{"formula": "titania", "sg": "Pmmn, #59", "case": "carriers: both", "xc": "full matrix elements in PBEsol, on HSE06's bands", "μ_n computed using full matrix elements [cm² V⁻¹ s⁻¹]": 16, "μ_p (full-matrix-element calculation) [cm² V⁻¹ s⁻¹]": 27}
{"formula": "In6S7", "sg": "P21/m", "xc": "derived from AMSET without the carriers' screening of phonons (r2SCAN's bands fitted to HSE06's, with spin-orbit coupling), and from the phonons' Boltzmann equation (r2SCAN)", "peak n-type ZT at 300 K with the calculated lattice thermal conductivity": 0.12}
{"formula": "Ti3CdC2", "sg": "R3m", "xc": "r²SCAN", "density [g/cm³]": 5.81, "cohesive energy (E_coh) [eV atom⁻¹]": 5.83, "density of states at the Fermi energy [per eV per atom]": 0.319}
{"formula": "Ti7B10N2", "sg": "R-3m", "case": "spin-orbit: if heavy", "xc": "r²SCAN", "r2SCAN electron-phonon resistivity at 300 K in the lowest-resistivity direction, including any SOC correction [uOhm cm]": 26.28, "resistivity along the most resistive direction divided by that along the least resistive (r²SCAN, any spin-orbit correction included)": 1.13, "Ziman resistivity ρ_e-ph at T = 77 K (r²SCAN plus SOC correction, if any) [uOhm cm]": 1.34, "temperature coefficient of resistivity (TCR) due to electron-phonon scattering at 300 K [% per K]": 0.486, "electron Drude lifetime τ_D at T = 300 K from r2SCAN, with spin–orbit correction if any [fs]": 10.7, "Drude plasma frequency from r2SCAN, SOC-corrected where applicable [eV]": 4.01}
{"formula": "MgSn2S4", "sg": "Fd-3m", "xc": "r2SCAN+rVV10", "difference in %R between polarizations (λ = 555 nm) [points]": 0}
{"formula": "sodium magnesium manganese fluoride Na₂MgMnF₆", "sg": "P2₁/c, #14", "xc": "r2SCAN+U", "minimum optical vibrational frequency [cm-1]": 69}
{"formula": "MoBe intermetallic", "sg": "Pmma, #51", "xc": "a learned potential, harmonic, on a structure that the potential relaxed and DFT didn't", "lowest Γ-point optical phonon frequency from a machine-learned potential (negative if imaginary) [cm-1]": -76, "maximum phonon frequency at Γ from a machine-learned interatomic potential (no NAC) [cm-1]": 515, "lowest vibrational wavenumber among modes that double the unit cell (machine-learned force field, negative when imaginary) [cm-1]": -112, "most negative phonon frequency (MLIP, 0 if no imaginary modes) [cm-1]": -112, "highest phonon frequency from a machine-learned interatomic potential [cm-1]": 526}
{"formula": "ordered Ga₀.₇₅Al₀.₂₅N", "sg": "Cm, #8", "xc": "r²SCAN", "elastic shear modulus [GPa]": 118, "E [GPa]": 296}